Calculations on 1T-tin diselenide (under biaxial strain of +3% in the (0001) plane) with r2SCAN+rVV10 yield a lowest optical phonon at the zone centre (negative if imaginary) of 125.1 cm⁻¹. With SevenNet-l3i5 (machine-learned potential), we obtain for Tl3IrF6 (space group Fm-3m) a lowest optical phonon at the zone centre (negative if imaginary) of -83.05 cm⁻¹. Calculations on ordered Hf0.5Zr0.5Se2 (space group C2/m) (under +4.5% shear between [010] and [001]) with PBE+D3(BJ) yield a lowest optical phonon at the zone centre (negative if imaginary) of 40.00 cm⁻¹. Calculations on ordered In0.5Al0.5N (space group P3m1) (same cell size and shape as GaAlN2) with PBEsol yield a lowest optical phonon at the zone centre (negative if imaginary) of 113.3 cm⁻¹, a mean electronic relative permittivity of 5.623 and a long-wavelength refractive index (mean over directions) of 2.371. With LDA, we obtain for wurtzite AlSb (space group P63mc) (+2.25% biaxial strain in the (0001) plane, other dimensions held) a lowest optical phonon at the zone centre (negative if imaginary) of 47.25 cm⁻¹. Calculations on Ti4VCN4 (space group Immm) with GFN1-xTB (tight binding) yield a lowest optical phonon at the zone centre (negative if imaginary) of 147.1 cm⁻¹. With PET-OMAD-S (machine-learned potential), we obtain for YSc5N6 (space group P-3m1) a lowest optical phonon at the zone centre (negative if imaginary) of 103.6 cm⁻¹. With Tersoff (force field), we obtain for ordered Ge0.875Si0.125 (space group Pmm2) (under biaxial strain of -1.5% in the (100) plane) a lowest optical phonon at the zone centre (negative if imaginary) of 109.1 cm⁻¹. With PET-MAD-S 1.6 (machine-learned potential), we obtain for SrLa2P2Cl2 (space group Cc) a lowest optical phonon at the zone centre (negative if imaginary) of 51.76 cm⁻¹. With PBEsol, we obtain for La2Ru3Fe3Si4 (space group P2/m) a lowest optical phonon at the zone centre (negative if imaginary) of -72.72 cm⁻¹. Calculations on AlPO4 (space group I-4) with MACE-MPA-0 (machine-learned potential) yield a lowest optical phonon at the zone centre (negative if imaginary) of 106.6 cm⁻¹. With PBEsol, we obtain for molybdenum phosphide (MoP) (space group P-6m2) (under biaxial strain of +1.2% in the (0001) plane) a lowest optical phonon at the zone centre (negative if imaginary) of 397.9 cm⁻¹. Calculations on Y2Ni3PCl (space group R3m) with MACE-MPA-0 (machine-learned potential) (remark: doubtful: it relaxed to a cell whose proportions differ from the given one's by over 8%) yield a lowest optical phonon at the zone centre (negative if imaginary) of 57.80 cm⁻¹. With PBEsol, we obtain for an atomically thin sheet of thallium iodide (TlI) (isotropic in-plane strain of +2%) a lowest optical phonon at the zone centre (negative if imaginary) of 19.34 cm⁻¹. Calculations on MgAl2TiO6 (space group R-3) with revPBE yield a lowest optical phonon at the zone centre (negative if imaginary) of 135.4 cm⁻¹. With PBE, we obtain for ordered CuInS1.5Se0.5 (space group C2) (uniaxial [010] strain of +1%) a lowest optical phonon at the zone centre (negative if imaginary) of 55.23 cm⁻¹. With LDA, we obtain for Ag2BiGaO4 (space group P-3m1) a lowest optical phonon at the zone centre (negative if imaginary) of 11.44 cm⁻¹. Calculations on cadmium chloride (CdCl2) (space group R-3m) (under +4.5% shear between [1-100] and [0001]) with optB88-vdW yield a lowest optical phonon at the zone centre (negative if imaginary) of 125.5 cm⁻¹. With PET-OMat-S (machine-learned potential), we obtain for CdZnTe2 (space group R3m) a lowest optical phonon at the zone centre (negative if imaginary) of 33.27 cm⁻¹. Calculations on AsSbSeTe2 (space group Imm2) with MACE-MPA-0 (machine-learned potential) yield a lowest optical phonon at the zone centre (negative if imaginary) of -73.49 cm⁻¹. With PET-MAD-S 1.6 (machine-learned potential), we obtain for AgZnGaAs2 (space group P2/m) a lowest optical phonon at the zone centre (negative if imaginary) of -84.95 cm⁻¹. With r2SCAN, we obtain for calcium metaantimonate (CaSb2O6) (space group P-31m) (same cell size and shape as PbSb2O6) a lowest optical phonon at the zone centre (negative if imaginary) of 123.0 cm⁻¹, a mean electronic relative permittivity of 3.283, a long-wavelength refractive index (mean over directions) of 1.812 and a birefringence (extraordinary less ordinary index) of -0.189. Calculations on ordered Cs0.5Rb0.5Cl (space group P4/mmm) (under biaxial strain of -1% in the (001) plane) with PBE yield a lowest optical phonon at the zone centre (negative if imaginary) of 36.95 cm⁻¹ and a mean electronic relative permittivity of 2.698. Calculations on WC-type tantalum nitride with PBE yield a lowest optical phonon at the zone centre (negative if imaginary) of 511.3 cm⁻¹. Calculations on ordered Hg0.5Zn0.5Te (space group P-4m2) (uniaxial [110] strain of -0.75%) with PET-OMat-S+D3(BJ) (machine-learned potential) yield a lowest optical phonon at the zone centre (negative if imaginary) of 27.41 cm⁻¹. With PBE, we obtain for ordered YGa0.5In0.5N2 (space group I-4m2) (same cell size and shape as Y2ScInN4) a lowest optical phonon at the zone centre (negative if imaginary) of -198.4 cm⁻¹. With optB88-vdW, we obtain for CuAu-type copper indium diselenide (uniaxial [001] strain of +1%) a lowest optical phonon at the zone centre (negative if imaginary) of 47.55 cm⁻¹. With RPBE, we obtain for cubic perovskite potassium nickel trifluoride (under biaxial strain of -0.8% in the (001) plane) (remark: doubtful) a lowest optical phonon at the zone centre (negative if imaginary) of 145.5 cm⁻¹. With PBEsol, we obtain for ordered Hf0.5Zr0.5 (space group P-6m2) (under biaxial strain of +3% in the (0001) plane) a lowest optical phonon at the zone centre (negative if imaginary) of 86.64 cm⁻¹. With BLYP, we obtain for alpha-molybdenum diboride (space group P6/mmm) (under biaxial strain of -3% in the (0001) plane) a lowest optical phonon at the zone centre (negative if imaginary) of 261.5 cm⁻¹. With PET-MAD-S 1.6 (machine-learned potential), we obtain for TaGeC2 (space group P63mc) a lowest optical phonon at the zone centre (negative if imaginary) of 63.73 cm⁻¹. With PBEsol, we obtain for V2MoRu (space group Fm-3m) (pressurized to 4.5 GPa) a lowest optical phonon at the zone centre (negative if imaginary) of 210.1 cm⁻¹.